Sulfur incorporated on the chlorine sublattice (S_Cl) in a sheet of thallium oxychloride (1 in 8) was studied in DFT (r2SCAN) (remark: doubtful), where its electron affinity equals 6.7 eV.
Within AK13, tetragonal ordered ScTa0.5Nb0.5O4 (space group No. 82) is found to have an electron effective mass of 2.76 m_e.
Within DFT-PBEsol, triclinic MgPd2Al2 (space group No. 2) is found to have a density of states within about 0.4 eV of the Fermi level of 0.364 states/eV per atom.
A neutral O vacancy (site 4 of 4) in NaLaNiWO6 (space group P21/m) (40-atom cell) was studied in PBEsol0 (remark: doubtful), where its theoretical widest gap near the Fermi level equals 1.596 eV.
Within vdW-DF3-opt2, the (100) face of orthorhombic Au4CuGa (space group No. 65) (8.3 Å film) (remark: doubtful: it includes the strain energy of another functional's geometry) is found to have a surface energy of 1.1 J/m2.
A (0001) film of La2Pd6P (about 11 Å thick (on the ordered crystal's own axes), with Pt for the outermost Pd) was studied in DFT-PBEsol, where its mean distance to the nearest neighbour equals 2.490 Å, its height between the outermost atoms equals 8.799 Å and its distance from a replaced site to the nearest atom of the rest of the film equals 2.357 Å.
monoclinic CaMnReO8 (space group No. 8) was studied in DD-r2SCANH+SOC, where its theoretical band gap equals 5.0 eV.
Within DFT-PBEsol, trigonal InAuSb2 (space group No. 156) is found to have a density of states within about 0.2 eV of the Fermi level of 0.533 states/eV per atom and a mean Fermi velocity of 6.498 10⁵ m/s.
Within hybrid DFT (HSE06), the (10-10) face of hexagonal Ti2Al (space group No. 189) (17.3 Å film) is found to have a theoretical band gap of 0.0 eV.
A neutral barium vacancy (V_Ba) in monoclinic BaCuSnSb (space group No. 11) (32-atom cell, from the pure elements) was studied in DFT (r2SCAN), where its formation energy equals 3.5 eV.
Indium incorporated on the platinum sublattice (In_Pt) in alpha-diplatinum silicide (1 in 16) was studied in DFT-PBEsol, where its substitution energy equals 2.5 eV.
The (001) surface of TlO4Br (space group Pnma) (3.8 Å film) was studied in DFT-PBEsol, where its theoretical smallest direct gap equals 3.302 eV.